First-principles data

At the DFT (PBE) level, B2 RuGa (Pm3̄m) shows a DOS within ~0.2 eV of EF of 0.945 states/eV per atom, a mean magnitude of the group velocity on the Fermi surface of 4.592 10⁵ m/s, a G_Hill of 91.18 GPa, an aggregate Young's modulus Y (VRH) of 237.8 GPa, an elastic stiffness coefficient c11 of 294.3 GPa and an elastic stiffness coefficient c12 of 156.7 GPa.
According to PBE+D3(BJ), trigonal ordered TiS₀.₅Se₁.₅ (P3m1) has a DOS within ~0.2 eV of EF of 0.296 states/eV per atom.
According to DFT (PBE), orthorhombic ZrNbTa₂Si₄ (Pmmm) has a DOS within ~0.2 eV of EF of 0.430 states/eV per atom.
According to DFT (PBEsol), TiCoGa5 (P4/mmm) has a DOS within ~0.2 eV of EF of 0.426 states/eV per atom.